Relaxed structures from a DFT study of interstitial O near the interface of SiO2 on the polar faces of 4H-SiC

They can include metastable forms and reference structures, such as a clean host or a free molecule. Learned potentials proposed many of the starting structures, and made any amorphous part.

A periodic cell (C91H8O64Si120), relaxed in r2SCAN:
283
Lattice="11.0972 0 0 -0.4268 11.089 0 -0.8096 0.6209 25.9901" pbc="T T T"
C 4.934 1.662 0.636
C 3.174 7.611 0.643
C 7.97 1.051 0.735
C 6.176 6.847 0.667
C 8.289 9.035 0.703
C 10.863 0.116 0.77
C 1.892 2.385 0.772
C 10.024 3.058 0.796
C 7.038 3.903 0.779
C 4.022 4.67 0.751
C 0.979 5.309 0.766
C 9.197 6.073 0.814
C 0.195 8.293 0.807
C 5.314 9.817 0.775
C 2.332 10.563 0.759
Si 6.602 2.187 1.343
Si 3.618 2.886 1.291
Si 5.762 5.144 1.336
Si 2.721 5.89 1.313
Si 7.865 7.323 1.342
Si 4.888 8.078 1.316
Si 1.91 8.822 1.345
Si 7.043 10.327 1.267
Si 1.471 0.663 1.382
Si 0.614 3.584 1.398
Si 8.747 4.325 1.391
Si 9.994 9.505 1.381
Si 4.046 11.051 1.352
Si 9.642 1.37 1.498
Si -0.221 6.593 1.451
C 6.599 2.159 3.235
C 3.622 2.899 3.202
C 5.737 5.121 3.225
C 2.733 5.868 3.216
C 7.879 7.324 3.231
C 4.887 8.072 3.21
C 1.909 8.812 3.239
C 7.04 10.317 3.19
C 4.043 11.044 3.237
C 1.476 0.673 3.265
C 9.608 1.393 3.334
C 0.624 3.614 3.277
C 8.74 4.363 3.266
C -0.221 6.582 3.305
C 10.006 9.526 3.263
Si 6.597 8.576 3.835
Si 6.178 0.435 3.861
Si 3.19 1.177 3.873
Si 0.216 1.899 3.927
Si 8.304 2.638 3.892
Si 5.318 3.391 3.859
Si 2.339 4.131 3.856
Si 10.449 4.85 3.902
Si 7.448 5.602 3.869
Si 4.453 6.353 3.85
Si 1.486 7.093 3.894
Si 9.581 7.812 3.894
Si 3.614 9.311 3.862
Si 0.624 10.033 3.885
Si 8.731 10.756 3.9
C 4.461 6.35 5.748
C 6.595 8.57 5.738
C 6.175 0.422 5.756
C 3.189 1.172 5.772
C 0.206 1.9 5.802
C 8.302 2.636 5.774
C 5.32 3.385 5.757
C 2.346 4.127 5.758
C 10.447 4.855 5.78
C 7.45 5.602 5.757
C 1.49 7.086 5.777
C 9.585 7.813 5.777
C 3.613 9.307 5.761
C 0.625 10.035 5.78
C 8.728 10.759 5.782
Si 1.485 0.671 6.412
Si 9.583 1.399 6.392
Si 6.592 2.141 6.386
Si 3.619 2.893 6.399
Si 0.642 3.631 6.394
Si 8.733 4.365 6.382
Si 5.737 5.116 6.373
Si 2.765 5.851 6.397
Si -0.218 6.585 6.387
Si 7.868 7.333 6.373
Si 4.891 8.073 6.38
Si 1.911 8.808 6.402
Si 10.014 9.537 6.406
Si 7.02 10.282 6.4
Si 4.044 11.027 6.397
C 7.866 7.337 8.248
C 1.483 0.673 8.3
C 9.581 1.394 8.264
C 6.588 2.13 8.268
C 3.62 2.887 8.295
C 0.646 3.631 8.269
C 8.734 4.361 8.259
C 5.733 5.115 8.255
C 2.763 5.847 8.291
C -0.212 6.586 8.26
C 4.893 8.07 8.274
C 1.912 8.805 8.289
C 10.015 9.54 8.29
C 7.019 10.283 8.293
C 4.041 11.023 8.293
Si 6.997 3.861 8.85
Si 9.164 6.117 8.841
Si 7.879 0.92 8.925
Si 4.89 1.653 8.947
Si 1.914 2.404 8.931
Si 10.041 3.109 8.86
Si 4.04 4.612 8.925
Si 1.055 5.351 8.919
Si 6.168 6.835 8.901
Si 3.194 7.574 8.923
Si 0.202 8.306 8.912
Si 8.301 9.05 8.914
Si 5.315 9.788 8.932
Si 2.337 10.528 8.926
Si -0.66 11.27 8.918
C 10.05 3.095 10.718
C 6.988 3.849 10.7
C 9.163 6.121 10.689
C 7.882 0.923 10.837
C 1.912 2.41 10.834
C 4.044 4.61 10.828
C 1.054 5.345 10.824
C 6.17 6.832 10.799
C 3.199 7.575 10.824
C 0.198 8.298 10.802
C 8.3 9.046 10.809
C 5.315 9.786 10.837
C 2.332 10.527 10.813
C -0.664 11.276 10.81
C 4.888 1.648 10.873
Si 8.734 4.355 11.117
Si 1.476 0.677 11.419
Si 5.775 5.094 11.404
Si 2.77 5.851 11.446
Si -0.255 6.563 11.409
Si 7.885 7.301 11.406
Si 1.902 8.802 11.429
Si 10.017 9.544 11.411
Si 9.59 1.426 11.466
Si 6.61 2.164 11.465
Si 3.609 2.898 11.498
Si 0.604 3.621 11.455
Si 4.905 8.063 11.477
Si 7.026 10.28 11.454
Si 4.026 10.998 11.492
C 8.74 4.337 12.841
C 1.48 0.675 13.276
C 5.819 5.08 13.287
C 2.791 5.864 13.337
C -0.282 6.533 13.311
C 7.904 7.27 13.303
C 1.882 8.795 13.304
C 10.019 9.557 13.282
C 7.026 10.277 13.342
C 9.587 1.451 13.445
C 6.622 2.175 13.401
C 0.566 3.62 13.396
C 4.922 8.054 13.421
C 4.022 10.977 13.416
C 3.59 2.913 13.45
Si 7.641 5.436 13.819
Si 8.36 2.877 13.9
Si 10.202 4.79 13.862
Si 4.552 6.297 13.931
Si 1.428 7.067 13.897
Si 9.6 7.814 13.869
Si 0.621 10.043 13.897
Si 8.733 10.776 13.949
Si 6.174 0.423 13.976
Si 3.165 1.145 13.973
Si 0.231 1.873 14
Si 5.346 3.411 13.975
Si 2.259 4.191 13.983
Si 6.665 8.525 13.982
Si 3.557 9.211 14.053
C 8.728 4.404 15.166
H 1.278 7.136 15.343
O 9.541 7.947 15.502
O 0.674 10.208 15.544
O 6.071 0.414 15.591
O 2.958 1.028 15.606
O 5.479 3.62 15.611
O 2.022 4.493 15.576
O 4.757 6.158 15.566
O 6.988 8.562 15.617
O 8.735 10.518 15.583
O 0.435 1.66 15.663
O 3.32 8.923 15.671
Si 1.532 0.541 16.234
Si 8.486 9.007 16.155
H 8.713 4.445 16.252
Si 5.143 4.907 16.538
Si 2.351 5.116 17.025
H 10.387 1.735 17.07
O 2.394 6.732 17.118
Si 3.06 8.222 17.13
Si 6.221 0.726 17.153
O 7.438 1.768 17.335
O 3.824 4.573 17.416
O 4.878 1.434 17.73
O 6.234 5.271 17.667
O 8.744 8.958 17.725
O 4.521 8.152 17.81
O 1.211 11.482 17.834
O 10.005 1.507 17.93
O 6.068 10.383 17.875
O 1.33 4.41 18.058
O 2.077 9.088 18.083
Si 8.611 2.151 18.378
O 8.73 3.776 18.479
O 8.927 6.479 18.711
Si 5.559 9.05 18.652
Si 8.379 7.987 18.962
Si 1.465 10.309 18.955
Si 4.504 2.199 19.11
O 6.766 8.059 19.07
O 2.924 2.528 19.159
Si 5.853 5.029 19.265
O 5.397 3.49 19.412
Si 1.768 3.617 19.407
Si 8.692 5.059 19.469
O 0.051 10.003 19.665
O 8.185 1.493 19.796
H 4.841 5.954 19.761
O 4.836 9.555 19.992
O 0.469 2.927 20.082
O 7.217 5.172 20.13
O 2.487 10.651 20.189
O 4.918 1.173 20.281
O 9.04 8.582 20.299
O 2.321 4.763 20.418
O 9.804 4.847 20.618
Si 4.043 10.769 20.681
Si 10.084 9.69 20.841
Si -0.475 3.59 21.238
Si 8.693 1.191 21.295
O 9.249 10.99 21.32
O 0.993 6.766 21.57
O 9.581 2.479 21.758
Si 1.709 5.331 21.793
O -0.245 9.043 22.116
O 7.365 0.969 22.219
O 4.533 10.695 22.226
O 0.574 4.253 22.318
Si 0.222 7.623 22.71
O 2.958 5.583 22.77
Si 5.644 11.537 23.074
O 10.019 6.767 23.196
O 5.254 1.563 23.875
Si 3.86 5.242 24.037
O 1.252 7.797 23.953
O 4.153 3.696 24.099
O 8.884 4.467 24.108
O 5.295 6.012 24.101
O 9.802 2.048 24.334
O 3.986 8.155 24.266
O 6.74 8.266 24.274
O 8.738 10.395 24.339
O 6.189 10.655 24.299
O 0.025 11.246 24.338
O 2.659 1.555 24.358
O 2.37 10.049 24.354
Si 9.632 5.888 24.488
Si 4.087 2.235 24.734
Si 5.39 7.498 24.778
Si 2.473 8.482 24.767
Si 7.349 9.689 24.839
Si 1.528 11.293 24.904
Si 9.663 11.639 24.896
Si 8.826 3.133 25.056
O 7.471 2.152 25.328
O 2.943 5.603 25.331
O -0.062 5.699 25.32
O 8.574 6.77 25.355
H 1.022 3.026 25.666
H 6.25 4.529 25.673
H -0.639 8.861 25.701
H 4.476 10.451 25.671

A periodic cell (C91H8O64Si120), relaxed in r2SCAN:
283
Lattice="11.0972 0 0 -0.4268 11.089 0 -0.8096 0.6209 25.9901" pbc="T T T"
C 4.059 4.631 0.502
C 4.935 1.628 0.642
C 3.166 7.612 0.622
C 10.848 0.104 0.738
C 7.957 1.041 0.736
C 1.885 2.392 0.741
C 0.964 5.306 0.732
C 6.156 6.853 0.695
C 8.27 9.018 0.695
C 2.314 10.546 0.747
C 10.02 3.039 0.77
C 7.03 3.882 0.779
C 9.175 6.057 0.809
C 0.179 8.279 0.796
C 5.301 9.808 0.772
Si 3.635 2.903 1.24
Si 2.747 5.843 1.172
Si 5.736 5.123 1.291
Si 4.874 8.076 1.324
Si 1.891 8.805 1.336
Si 7.031 10.316 1.261
Si 1.451 0.648 1.367
Si 6.597 2.17 1.353
Si 0.597 3.585 1.399
Si 8.738 4.306 1.384
Si -0.233 6.58 1.439
Si 7.849 7.313 1.351
Si 9.979 9.493 1.364
Si 4.032 11.034 1.354
Si 9.634 1.359 1.483
C 2.747 5.837 3.126
C 6.589 2.147 3.238
C 3.616 2.892 3.165
C 5.724 5.106 3.193
C 7.87 7.315 3.233
C 4.874 8.067 3.21
C 1.901 8.799 3.226
C 9.996 9.518 3.249
C 7.03 10.307 3.184
C 4.031 11.03 3.233
C 1.466 0.666 3.251
C 9.601 1.383 3.321
C 0.614 3.61 3.269
C 8.733 4.349 3.259
C -0.233 6.57 3.291
Si 5.307 3.383 3.844
Si 2.338 4.123 3.823
Si 4.445 6.337 3.821
Si 1.49 7.067 3.849
Si 6.587 8.567 3.832
Si 6.168 0.424 3.857
Si 3.182 1.172 3.852
Si 0.206 1.891 3.916
Si 8.296 2.627 3.887
Si 10.437 4.843 3.895
Si 7.435 5.589 3.852
Si 9.575 7.803 3.887
Si 3.603 9.301 3.859
Si 0.614 10.022 3.873
Si 8.723 10.747 3.891
C 5.31 3.378 5.744
C 2.341 4.122 5.734
C 7.439 5.592 5.745
C 4.451 6.34 5.727
C 1.489 7.07 5.746
C 6.586 8.563 5.734
C 6.166 0.413 5.751
C 3.181 1.169 5.756
C 0.198 1.894 5.791
C 8.295 2.628 5.769
C 10.439 4.847 5.772
C 9.58 7.806 5.77
C 3.604 9.3 5.756
C 0.618 10.027 5.77
C 8.721 10.752 5.774
Si 1.479 0.666 6.402
Si 9.576 1.392 6.386
Si 6.583 2.134 6.378
Si 3.61 2.889 6.387
Si 0.637 3.626 6.382
Si 8.724 4.358 6.375
Si 5.727 5.109 6.362
Si 2.759 5.842 6.382
Si -0.22 6.577 6.373
Si 7.861 7.325 6.363
Si 4.881 8.064 6.37
Si 1.904 8.796 6.388
Si 10.007 9.53 6.398
Si 7.012 10.275 6.394
Si 4.034 11.023 6.389
C 5.724 5.112 8.246
C -0.215 6.582 8.25
C 7.859 7.332 8.24
C 1.477 0.67 8.293
C 9.575 1.391 8.259
C 6.579 2.127 8.261
C 3.611 2.885 8.287
C 0.642 3.628 8.261
C 8.728 4.357 8.252
C 2.757 5.842 8.281
C 4.884 8.064 8.267
C 1.904 8.797 8.28
C 10.009 9.536 8.284
C 7.012 10.28 8.287
C 4.032 11.021 8.287
Si 6.99 3.858 8.843
Si 9.159 6.115 8.832
Si 7.872 0.918 8.919
Si 4.881 1.652 8.942
Si 1.907 2.401 8.928
Si 10.037 3.107 8.855
Si 4.031 4.609 8.921
Si 1.05 5.347 8.915
Si 6.162 6.832 8.893
Si 3.186 7.567 8.92
Si 0.195 8.302 8.906
Si 8.294 9.046 8.907
Si 5.307 9.784 8.924
Si 2.329 10.523 8.919
Si -0.666 11.267 8.912
C 10.049 3.097 10.717
C 6.982 3.85 10.694
C 9.159 6.121 10.682
C 7.876 0.924 10.831
C 1.905 2.411 10.835
C 4.035 4.611 10.829
C 1.049 5.345 10.826
C 6.164 6.831 10.791
C 3.19 7.57 10.827
C 0.191 8.297 10.797
C 8.294 9.047 10.803
C 5.307 9.785 10.83
C 2.325 10.525 10.808
C -0.67 11.276 10.805
C 4.878 1.652 10.872
Si 8.73 4.356 11.113
Si 1.47 0.677 11.418
Si 5.769 5.094 11.399
Si -0.26 6.563 11.407
Si 7.879 7.301 11.399
Si 1.894 8.801 11.428
Si 10.011 9.545 11.406
Si 7.018 10.281 11.448
Si 9.585 1.428 11.461
Si 6.604 2.165 11.459
Si 3.599 2.902 11.507
Si 0.602 3.623 11.465
Si 2.762 5.846 11.463
Si 4.899 8.062 11.471
Si 4.02 10.999 11.485
C 8.737 4.341 12.838
C 1.475 0.679 13.276
C 5.813 5.082 13.28
C -0.288 6.537 13.311
C 7.898 7.274 13.297
C 1.876 8.799 13.304
C 10.014 9.561 13.277
C 7.019 10.282 13.338
C 9.583 1.456 13.441
C 6.618 2.178 13.393
C 0.564 3.629 13.42
C 2.781 5.862 13.37
C 4.917 8.057 13.415
C 4.018 10.982 13.407
C 3.581 2.922 13.47
Si 7.634 5.44 13.812
Si 8.353 2.881 13.895
Si 10.193 4.796 13.866
Si 4.553 6.301 13.935
Si 1.419 7.075 13.909
Si 9.593 7.818 13.863
Si 0.616 10.048 13.899
Si 8.727 10.781 13.941
Si 6.166 0.43 13.974
Si 3.162 1.149 13.972
Si 0.225 1.877 14.004
Si 5.346 3.414 13.974
Si 6.66 8.53 13.977
Si 3.554 9.219 14.042
Si 2.246 4.197 14.053
C 8.717 4.41 15.163
H 1.258 7.15 15.356
O 9.535 7.954 15.495
O 0.67 10.217 15.547
O 6.049 0.434 15.59
O 2.96 1.03 15.605
O 5.508 3.626 15.607
O 4.792 6.167 15.565
O 6.986 8.572 15.611
O 8.732 10.529 15.574
O 0.433 1.666 15.666
O 1.997 4.483 15.671
O 3.326 8.949 15.661
Si 8.484 9.018 16.145
Si 1.534 0.55 16.235
H 8.696 4.451 16.249
Si 5.187 4.917 16.533
H 10.403 1.76 17.093
Si 2.401 5.138 17.107
O 2.445 6.754 17.104
Si 3.081 8.251 17.121
Si 6.221 0.753 17.15
O 7.447 1.793 17.305
O 3.882 4.574 17.423
O 6.28 5.286 17.66
O 8.754 8.976 17.712
O 4.886 1.458 17.756
O 4.545 8.184 17.792
O 1.23 11.512 17.837
O 10.013 1.534 17.95
O 6.084 10.412 17.872
O 2.094 9.111 18.076
O 1.499 4.586 18.331
Si 8.603 2.159 18.377
O 8.725 3.781 18.513
Si 5.581 9.073 18.642
O 8.952 6.493 18.689
Si 8.392 7.997 18.942
Si 1.482 10.332 18.949
O 6.779 8.07 19.05
Si 4.563 2.221 19.155
O 3.002 2.612 19.287
Si 5.892 5.044 19.258
O 5.502 3.486 19.419
Si 8.711 5.088 19.475
Si 1.888 3.712 19.655
H 4.84 5.936 19.733
O 0.065 10.022 19.651
O 8.151 1.45 19.762
O 4.854 9.56 19.986
O 7.24 5.24 20.136
O 0.535 2.998 20.191
O 2.507 10.674 20.18
O 4.97 1.169 20.305
O 9.046 8.597 20.279
O 9.821 4.889 20.624
Si 4.061 10.769 20.681
Si 10.09 9.703 20.817
O 2.435 4.67 20.875
Si 8.669 1.179 21.264
Si -0.511 3.616 21.279
O 9.258 11.003 21.306
O 9.513 2.499 21.695
O 1.03 6.708 21.747
O -0.238 9.039 22.079
O 7.352 0.937 22.195
Si 1.647 5.265 22.17
O 4.525 10.669 22.233
O 0.415 4.223 22.484
Si 0.171 7.641 22.754
Si 5.639 11.525 23.063
O 9.933 6.808 23.193
O 2.535 5.541 23.495
O 5.243 1.582 23.824
O 1.126 7.917 24.039
O 8.86 4.45 24.091
O 9.641 1.949 24.24
O 4.049 3.683 24.209
O 5.081 5.96 24.317
O 3.925 8.143 24.264
O 6.654 8.244 24.261
O 2.394 10.085 24.325
O 8.734 10.307 24.331
O 6.188 10.666 24.304
O 0.004 11.251 24.313
O 2.655 1.53 24.351
Si 9.563 5.894 24.471
Si 3.661 5.171 24.604
Si 4.1 2.195 24.752
H 1.431 2.686 24.771
Si 5.317 7.489 24.816
Si 2.434 8.529 24.76
Si 7.317 9.649 24.829
Si 1.5 11.274 24.898
Si 9.619 11.599 24.86
Si 8.803 3.104 25.026
O 7.412 2.171 25.338
O 0.829 3.222 25.314
O -0.128 5.807 25.296
O 8.469 6.733 25.343
H 6.252 4.487 25.675
H -0.652 8.844 25.692
H 4.459 10.437 25.669

A periodic cell (C91H8O64Si120, charge +1, net moment 1 μB), relaxed in r2SCAN:
283
Lattice="11.0972 0 0 -0.4268 11.089 0 -0.8096 0.6209 25.9901" pbc="T T T"
C 4.057 4.64 0.497
C 4.933 1.634 0.643
C 3.165 7.624 0.621
C 10.846 0.108 0.739
C 7.95 1.044 0.737
C 1.877 2.407 0.73
C 0.963 5.294 0.712
C 6.154 6.86 0.694
C 8.269 9.023 0.696
C 2.31 10.565 0.745
C 10.009 3.036 0.769
C 7.022 3.886 0.778
C 9.179 6.054 0.798
C 0.181 8.28 0.797
C 5.296 9.814 0.771
Si 3.638 2.912 1.235
Si 2.751 5.857 1.174
Si 5.733 5.131 1.293
Si 4.872 8.085 1.327
Si 1.89 8.817 1.34
Si 7.024 10.321 1.263
Si 1.437 0.645 1.384
Si 6.59 2.175 1.359
Si 0.566 3.584 1.415
Si 8.727 4.307 1.384
Si -0.243 6.593 1.449
Si 7.844 7.324 1.352
Si 9.973 9.497 1.369
Si 4.029 11.043 1.358
Si 9.624 1.358 1.489
C 2.742 5.843 3.124
C 6.585 2.151 3.24
C 3.607 2.896 3.159
C 5.72 5.11 3.193
C 7.87 7.316 3.231
C 4.871 8.071 3.211
C 1.898 8.807 3.227
C 7.027 10.311 3.185
C 4.027 11.035 3.235
C 1.461 0.672 3.257
C 9.595 1.385 3.325
C 0.608 3.612 3.273
C 8.729 4.353 3.258
C -0.232 6.571 3.29
C 9.994 9.521 3.251
Si 5.301 3.387 3.846
Si 2.334 4.128 3.826
Si 4.442 6.342 3.826
Si 6.583 8.572 3.837
Si 6.163 0.427 3.863
Si 3.179 1.177 3.857
Si 0.197 1.893 3.928
Si 8.29 2.63 3.893
Si 10.429 4.846 3.903
Si 7.429 5.592 3.856
Si 1.491 7.075 3.854
Si 9.57 7.809 3.893
Si 3.601 9.307 3.865
Si 0.61 10.024 3.882
Si 8.717 10.75 3.898
C 5.305 3.381 5.744
C 2.337 4.126 5.735
C 7.436 5.595 5.746
C 4.447 6.344 5.728
C 1.487 7.075 5.747
C 6.584 8.565 5.735
C 6.163 0.416 5.754
C 3.178 1.173 5.758
C 0.194 1.898 5.797
C 8.291 2.631 5.771
C 10.435 4.851 5.775
C 9.578 7.809 5.771
C 3.602 9.304 5.758
C 0.615 10.031 5.773
C 8.718 10.755 5.778
Si 1.477 0.669 6.41
Si 9.572 1.396 6.394
Si 6.579 2.137 6.383
Si 3.606 2.893 6.393
Si 0.634 3.63 6.389
Si 8.72 4.361 6.381
Si 5.723 5.111 6.367
Si 2.757 5.845 6.388
Si -0.222 6.58 6.38
Si 7.858 7.327 6.369
Si 4.879 8.067 6.376
Si 1.903 8.799 6.395
Si 10.005 9.534 6.406
Si 7.009 10.278 6.401
Si 4.031 11.026 6.395
C 5.721 5.115 8.248
C 7.857 7.336 8.242
C 1.474 0.674 8.296
C 9.572 1.395 8.264
C 6.576 2.13 8.264
C 3.608 2.889 8.289
C 0.639 3.632 8.265
C 8.725 4.361 8.255
C 2.754 5.846 8.284
C -0.218 6.586 8.253
C 4.881 8.067 8.269
C 1.902 8.801 8.283
C 10.006 9.539 8.287
C 7.009 10.283 8.29
C 4.029 11.024 8.29
Si 6.987 3.861 8.849
Si 9.158 6.118 8.839
Si 7.869 0.921 8.927
Si 4.878 1.655 8.949
Si 1.906 2.404 8.936
Si 10.034 3.11 8.863
Si 4.029 4.611 8.928
Si 1.049 5.35 8.923
Si 6.159 6.834 8.899
Si 3.185 7.569 8.926
Si 0.194 8.305 8.913
Si 8.292 9.049 8.915
Si 5.304 9.787 8.931
Si 2.328 10.526 8.926
Si -0.668 11.269 8.92
C 10.047 3.1 10.723
C 6.98 3.853 10.698
C 9.157 6.125 10.686
C 7.874 0.927 10.835
C 1.903 2.414 10.839
C 4.033 4.614 10.833
C 1.047 5.348 10.83
C 6.162 6.834 10.794
C 3.188 7.573 10.83
C 0.189 8.3 10.801
C 8.291 9.05 10.807
C 5.305 9.789 10.833
C 2.323 10.529 10.812
C -0.672 11.279 10.809
C 4.876 1.655 10.875
Si 8.725 4.361 11.12
Si 1.467 0.681 11.426
Si 5.766 5.099 11.406
Si -0.263 6.567 11.416
Si 7.876 7.305 11.407
Si 1.891 8.805 11.436
Si 10.008 9.548 11.415
Si 9.582 1.431 11.471
Si 6.6 2.169 11.467
Si 3.596 2.907 11.516
Si 0.599 3.628 11.475
Si 2.759 5.85 11.472
Si 4.896 8.066 11.48
Si 7.015 10.285 11.457
Si 4.017 11.004 11.494
C 8.737 4.341 12.843
C 1.474 0.682 13.28
C 5.813 5.084 13.284
C -0.289 6.539 13.316
C 7.897 7.275 13.301
C 1.874 8.801 13.309
C 10.013 9.564 13.282
C 7.017 10.284 13.342
C 9.582 1.458 13.446
C 6.616 2.181 13.398
C 0.563 3.631 13.425
C 2.781 5.864 13.375
C 4.916 8.06 13.42
C 4.016 10.985 13.412
C 3.58 2.925 13.475
Si 7.632 5.443 13.82
Si 8.351 2.884 13.904
Si 10.191 4.799 13.874
Si 4.552 6.304 13.943
Si 1.417 7.079 13.918
Si 9.592 7.821 13.871
Si 0.614 10.051 13.907
Si 8.725 10.784 13.95
Si 6.164 0.432 13.982
Si 3.161 1.152 13.98
Si 0.224 1.879 14.013
Si 5.344 3.418 13.982
Si 6.658 8.533 13.985
Si 2.245 4.201 14.062
Si 3.553 9.222 14.051
C 8.714 4.413 15.169
H 1.255 7.153 15.364
O 9.534 7.957 15.501
O 6.048 0.436 15.596
O 2.959 1.033 15.61
O 5.509 3.63 15.612
O 4.794 6.169 15.57
O 6.986 8.573 15.616
O 0.669 10.221 15.553
O 8.73 10.531 15.581
O 0.433 1.669 15.671
O 1.994 4.486 15.676
O 3.324 8.949 15.665
Si 1.534 0.553 16.244
Si 8.483 9.021 16.154
H 8.693 4.455 16.254
Si 5.187 4.92 16.542
H 10.41 1.768 17.109
Si 2.399 5.14 17.114
O 2.442 6.756 17.106
Si 3.081 8.251 17.128
Si 6.225 0.752 17.158
O 7.451 1.792 17.307
O 3.88 4.576 17.428
O 6.28 5.287 17.668
O 8.755 8.979 17.72
O 1.656 0.426 17.843
O 4.891 1.457 17.765
O 4.546 8.183 17.793
O 6.088 10.409 17.874
O 10.016 1.534 17.961
O 2.095 9.114 18.08
O 1.498 4.585 18.336
Si 8.605 2.161 18.381
O 8.727 3.783 18.515
Si 5.582 9.071 18.644
O 8.955 6.496 18.694
Si 8.391 7.997 18.949
Si 1.481 10.333 18.954
O 6.78 8.068 19.056
Si 4.566 2.221 19.162
O 3.003 2.608 19.29
Si 5.894 5.045 19.267
O 5.502 3.488 19.428
Si 8.712 5.09 19.477
Si 1.89 3.707 19.656
H 4.842 5.939 19.742
O 0.064 10.023 19.654
O 8.148 1.455 19.767
O 4.852 9.56 19.987
O 7.243 5.24 20.143
O 0.539 2.996 20.2
O 2.503 10.674 20.187
O 4.97 1.17 20.316
O 9.044 8.597 20.288
O 9.824 4.892 20.628
Si 4.059 10.768 20.68
Si 10.087 9.708 20.817
O 2.439 4.666 20.877
Si 8.67 1.183 21.265
Si -0.512 3.617 21.278
O 9.259 11.007 21.314
O 9.513 2.502 21.704
O 1.046 6.716 21.747
O -0.238 9.046 22.084
O 7.355 0.938 22.202
Si 1.648 5.266 22.163
O 4.524 10.662 22.235
O 0.412 4.231 22.49
Si 0.183 7.65 22.747
Si 5.639 11.519 23.056
O 9.955 6.801 23.194
O 2.528 5.533 23.502
O 5.242 1.572 23.828
O 1.127 7.923 24.045
O 8.848 4.451 24.098
O 9.616 1.943 24.239
O 4.069 3.693 24.218
O 5.085 5.973 24.313
O 3.928 8.161 24.266
O 6.67 8.235 24.273
O 2.394 10.106 24.331
O 8.74 10.302 24.337
O 6.187 10.66 24.303
O 0.002 11.262 24.309
O 2.648 1.562 24.356
Si 9.572 5.882 24.454
Si 3.669 5.181 24.594
Si 4.108 2.2 24.748
H 1.471 2.782 24.764
Si 5.317 7.5 24.813
Si 2.435 8.547 24.755
Si 7.32 9.652 24.826
Si 1.496 11.298 24.891
Si 9.617 11.601 24.853
Si 8.784 3.099 25.023
O 7.393 2.176 25.343
O 0.763 3.148 25.326
O -0.113 5.772 25.301
O 8.522 6.755 25.35
H 6.243 4.488 25.674
H -0.65 8.845 25.692
H 4.458 10.444 25.668
